Simulation summary

an O vacancy with added H and F near the interface of amorphous Al2O3 on β-Ga2O3(-201) (at a depth of 1.1 Å in amorphous Al2O3 from interface 1) was studied in HISS (remark: one site in one model; a lower structure may be missing; its depth differs with its charge; not checked against measurements), where its passivation reaction energy (negative if exothermic) exchanging atoms with H2 molecules and F2 molecules (Fermi level at mid-gap of β-Ga2O3) equals -6.51 eV and its passivation reaction energy (negative if exothermic) from HF (Fermi level at mid-gap of β-Ga2O3) equals -3.47 eV.
a vacant O site with H and F introduced, near the interface of amorphous SiO2 on amorphous InGaZnO4 (at a depth of 1.6 Å in amorphous SiO2 from interface 1) was studied in HISS (remark: one site in one model; includes a wider rearrangement of the stack; not checked against measurements), where its passivation energy relative to H2 and F2 molecular reservoirs (negative = exothermic), EF at midgap of amorphous InGaZnO4 equals -5.79 eV and its reaction energy for defect + HF → passivated defect (negative if exothermic), Fermi level at midgap of amorphous InGaZnO4 equals -2.75 eV.